| Compound | Space group | System | Theory | Remark | Result |
|---|---|---|---|---|---|
| SiAsH | No. 156 | - | DD-PBE0 | - | calculated smallest direct gap 3.670 eV |
| BaAlGaTe4 | P-42m | - | HSE06 hybrid DFT | - | calculated smallest direct gap 1.734 eV |
| La3O4Cl | No. 123 | - | r2SCAN meta-GGA | - | calculated smallest direct gap 3.560 eV |
| BaPtWO6 | No. 149 | - | HSE06 hybrid DFT | - | calculated smallest direct gap 3.380 eV |
| KMg4As3 | No. 123 | lattice fixed to that of KMg4Sb3 | HSE06 hybrid DFT | - | calculated smallest direct gap 1.647 eV |
| BaAu2HfSe3S | No. 1 | - | AM05 | - | calculated smallest direct gap 1.343 eV |
| Al3NPAs | P3m1 | at 16 GPa | r²SCAN0 | - | calculated smallest direct gap 1.259 eV |
| Ba2AlBiO6 | Fm-3m | - | rSCAN | doubtful: the gap is so narrow that the bands may be crossed or inverted | calculated smallest direct gap 0.102 eV |
| BeCu2SnTe4 | No. 82 | - | HISS | - | calculated smallest direct gap 1.515 eV; hole mass (harmonic mean over directions) 0.235 m_e |
| MgSnF6 (magnesium hexafluorostannate) | No. 225 | at 16 GPa | TASK | - | calculated smallest direct gap 9.043 eV |
| NaAgF6 | No. 148 | -1% uniaxial deformation along [1-100] | HSE06 hybrid DFT | - | calculated smallest direct gap 3.615 eV |
| Li2SiSSe2 | No. 36 | - | rSCAN | - | calculated smallest direct gap 2.928 eV |
| cubic perovskite CsHgF3 | No. 221 | - | DFT (PBEsol) | - | calculated smallest direct gap 2.603 eV |
| BaCO3 | Ama2 | - | HSE06 hybrid DFT | - | calculated smallest direct gap 6.104 eV |
| Sc4GaN5 | No. 71 | lattice fixed to that of Sc4InN5 | HISS | - | calculated smallest direct gap 2.470 eV |
| SrHgF4 | P4/mmm | on the lattice of CaHgF4 | HSE12s | - | calculated smallest direct gap 5.029 eV; median energy of the optical transitions 15.46 eV |